| Compound | System | Theory | Remark | Diffusion jump length λ [Å] | Largest shift in position of a glass atom from before to after the hop [Å] | ΔE‡ for that one hop from the shallower to the deeper site (coarser settings) [eV] | Diffusion barrier of that individual hop from its more stable site, with coarser settings [eV] |
|---|---|---|---|---|---|---|---|
| amorphous phase of SiO2 | one Ar atom, at the bottleneck of one simulation cell, within a ring of 8 Si and 8 O, centered 2.03 Å from the nearest atom of the unperturbed glass, shortest contact Ar···O 2.62 Å | r2SCAN+rVV10 | a learned potential made the glass | 7.2 | 0.3 | 0.97 | 1.46 |
| hydrogen-free a-SiOC containing 9 at.% carbon (Si42C10O64 cell) | one Xe atom, at the bottleneck of one simulation cell, within a ring of 7 Si and 7 O, centered 2.31 Å from the nearest atom of the unperturbed glass, shortest contact Xe···O 2.70 Å | r2SCAN+rVV10 | the glass is a bond-switching model | 10.2 | 0.0 | 2.94 | 3.06 |